When Sn$_4$Sb$_3$ [R$\bar{3}$m, rhombohedral] is calculated with r2SCAN+rVV10, the mean Bader basin volume (Sn) is 26.7 Å³ and the mean Bader basin volume (Sb) is 32.2 Å³.

We ran DFT-r2SCAN on Ga$_4$RuSc$_5$ [P4/mmm, tetragonal] and found that its field gradient Vzz (Ru) is 3.64 ×10²¹ V/m², its field gradient's asymmetry (Ru) is 0.00, its quadrupole coupling size (Ru) is 40.5 MHz and its highest NQR line (Ru) is 12.2 MHz.

When C8H12BiCu2I5N4 [P-1] is calculated with r2SCAN+rVV10, the nearest neighbours (C–H) is 1.09 Å, the nearest neighbours (C–N) is 1.15 Å, the nearest neighbours (Cu–N) is 1.93 Å, the nearest neighbours (Cu–I) is 2.59 Å and the nearest neighbours (Bi–I) is 2.96 Å.

We ran DFT-r2SCAN on V6WAl [Pm-3] and found that its energy of formation is -0.09 eV/atom.

When La$_2$SiCl$_2$ [P$\bar{3}$m1, trigonal] is calculated with DFT-HSE06, the theoretical least direct gap is 0.90 eV and the theoretical band gap with spin-orbit coupling is 0.68 eV.

We ran DFT-r2SCAN on Ag$_2$La$_2$As$_3$ [C2/m, monoclinic] and found that its r2SCAN gap without the coupling is 0.19 eV.

We ran DFT-r2SCAN on Sc2HfRh5B2 [P4/mbm] and found that its resistivity times mean free path along worst axis is 139 ×10⁻¹⁶ Ω m².

When Co9S8 [Fm-3m] is calculated with DFT-r2SCAN, the states at the Fermi level per eV per atom of its element (Co 3d) is 0.44 and the states at the Fermi level per eV per atom of its element (S 3p) is 0.10.